First-principles data

When the reaction O-H* + ZnEt2 → O-ZnEt* + C2H6 (ZnEt2 = diethylzinc) on OH-terminated amorphous HfO$_{2}$ (6.7 OH nm⁻²) (cell footprint 1.19 nm²) is calculated with ωB97M-V//r2SCAN+rVV10 (remark: r2SCAN+rVV10 missed its lab check on barriers; one patch of a glass that a learned potential made), the transition-state energy relative to the adsorbed state is 0.83 eV and the transition-state level, with the zero of energy at the separated reactants is -0.27 eV.

When tricarbonyl(trimethylenemethane)ruthenium adsorbed on a full inhibitor layer of 1,3-dimethylimidazol-2-ylidene (bound by IMe → C5H7N2* + ½ H2; 3.4 per nm²) on bare TiN(100) (1.78 nm² cell) is calculated with optB88-vdW//r2SCAN+rVV10 (remark: not checked against measurements; its electronic state is in doubt), the E$_{ads}$ of the molecule (negative = bound) is -0.88 eV.